Simulation summary

Co$_4$GaGe$_3$ (R3) / r²SCAN / E$_f$: -0.1 eV/atom
MgHfCu2 (P4/mmm) / r²SCAN / electronic density of states at the Fermi level N(E$_F$): 0.46 per eV per atom
Na$_2$(H$_2$SeO$_3$)(SeO$_4$)·H$_2$O (Cmc2$_1$) / r²SCAN / density ρ: 3.06 g/cm3
RbK2Gd(AsO4)2 (P-3m1) / r²SCAN / zz component of the Rb electric-field-gradient tensor in its principal axis system: -1.05 ×10²¹ V/m² / EFG asymmetry parameter η at the Rb site: 0.00 / Rb NQCC (absolute value): 3.38 MHz / highest-frequency Rb NQR line: 1.69 MHz / zz component of the K electric-field-gradient tensor in its principal axis system: -0.67 ×10²¹ V/m² / EFG asymmetry parameter η at the K site: 0.00